Calculated properties

Co(acac)2 adsorbed on Co/Si-terminated CoSi(100) precovered with 3.8 I per nm², 1.56 nm² cell, acac: acetylacetonate
functional: rev-vdW-DF2
remark: a pose with a barely broken bond is lower; an adsorbed state may be short-lived; the search may have missed a lower arrangement of the layer
d_min(Co–Si), adsorbate Co to surface Si: 2.26 Å
shortest adsorbate-surface Co-Co bond length: 2.73 Å
d_min(O–Co), adsorbate O to surface Co: 1.97 Å
longest C-C bond length in the adsorbate: 1.50 Å
max. Co-O bond length (adsorbate): 1.98 Å
max. C-O bond length (adsorbate): 1.33 Å